Simulation summary

HSE06+D3 gives PICl₆ (space group P4̄2₁m) (at 8 GPa) a calculated minimum vertical band gap of 4.006 eV and a median energy of optical transitions of 9.412 eV. GGA-PBEsol gives Pt₅GaAs (space group P4/mmm) (+4.5% shear deformation between [100] and [001]) a density of states within about 0.2 eV of the Fermi energy of 0.181 states/eV per atom, a strain-induced change in total energy of 8.094 meV atom⁻¹ and a shearing stress of 3.673 GPa. EAM (force field) gives Cu2Al5 (space group I4/mmm) (-2.25% biaxial strain in the (100) plane) a strain-induced change in total energy of 9.969 meV atom⁻¹ and a half-trace of the in-plane stress tensor (compression negative) of -4.927 GPa. r²SCAN gives Al3B4N6As (space group R3m) a spectral reflectance at 589 nm of 9.317 %, an index of refraction n for 589 nm light of 1.867, an absorption index k at 589 nm of 0.124, an index of refraction n for 193 nm light of 2.888 and an absorption index k at 193 nm of 0.858. r²SCAN predicts that FePd₈ (space group I4/mmm) (ferromagnetic (001) sheets with alternating magnetization) has a density of states within about 0.4 eV of the Fermi energy of 1.033 states/eV per atom, a max. atomic spin moment ms of 3.584 μ_B and an energy relative to the ferromagnetically initialized state of 107.3 meV per Fe atom. HSE predicts that RbCrSe₂O₈ (space group P3̄) (remark: doubtful) has a CBM effective mass of 3.65 m_0. LDA gives Cd₂HgZnS₄ (space group Cm) a hole effective mass (harmonic mean over directions) of 0.212 m_0. r²SCAN predicts that TiCu₂ (space group Cmcm) has a first-shell Ti bond distance (max.) of 2.913 Å.